DFT results

HSE06 run on Ag3Hg2In3Te4Se4 in P2 finished: directional harmonic mean hole mass ⟨1/mh*⟩⁻¹ = 0.167 m_e, mixing energy relative to Ag3Hg2In3Te8 and Ag3Hg2In3Se8 in the P-4 structure = 12.19 meV atom⁻¹
r2SCAN run on triclinic Lu4Sc2IrO12 in P1 (remark: doubtful) finished: directional harmonic mean hole mass ⟨1/mh*⟩⁻¹ = 2.744 m_e
WC run on orthorhombic Sc2TaNbO8 in Immm finished: directional harmonic mean hole mass ⟨1/mh*⟩⁻¹ = 2.084 m_e
r2SCAN+D3(BJ) run on monoclinic Sn2O3 in C2/m (remark: doubtful) finished: directional harmonic mean hole mass ⟨1/mh*⟩⁻¹ = 1.042 m_e
GLLB-SC run on monoclinic B3PAsSb in Cm finished: directional harmonic mean hole mass ⟨1/mh*⟩⁻¹ = 0.258 m_e
LDA run on RbGaPH in P3m1 finished: directional harmonic mean hole mass ⟨1/mh*⟩⁻¹ = 0.544 m_e
TM run on monoclinic MgCdSeTe in Cc finished: directional harmonic mean hole mass ⟨1/mh*⟩⁻¹ = 0.372 m_e
r2SCAN run on monoclinic RbAgAu2Se2 in C2/m finished: directional harmonic mean hole mass ⟨1/mh*⟩⁻¹ = 0.471 m_e, shear modulus (VRH average) = 6.96 GPa, Young's modulus E in the Hill approximation = 18.00 GPa, mixing energy relative to RbAg3Se2 and RbAu3Se2 in the P-3m1 structure = -18.63 meV atom⁻¹, VRH Poisson's ratio = 0.293, longitudinal wave velocity of the polycrystalline aggregate = 1.862 km s⁻¹
rev-vdW-DF2 run on V2SeS3N6Cl4 in P1 (remark: doubtful) finished: directional harmonic mean hole mass ⟨1/mh*⟩⁻¹ = 4.615 m_e
PBEsol run on monoclinic MgCu2SiSe3Te in Cm finished: directional harmonic mean hole mass ⟨1/mh*⟩⁻¹ = 0.298 m_e, shear modulus (VRH average) = 23.02 GPa, Young's modulus E in the Hill approximation = 61.62 GPa, VRH Poisson's ratio = 0.338, longitudinal wave velocity of the polycrystalline aggregate = 4.367 km s⁻¹
HSE06 run on YCuOS in P4/nmm finished: directional harmonic mean hole mass ⟨1/mh*⟩⁻¹ = 0.767 m_e
PBEsol run on triclinic Gd3CuO6 in P-1 finished: directional harmonic mean hole mass ⟨1/mh*⟩⁻¹ = 1.418 m_e, shear modulus (VRH average) = 56.76 GPa, Young's modulus E in the Hill approximation = 149.4 GPa, maximum local spin moment = 6.845 Bohr magnetons, VRH Poisson's ratio = 0.316, longitudinal wave velocity of the polycrystalline aggregate = 5.129 km s⁻¹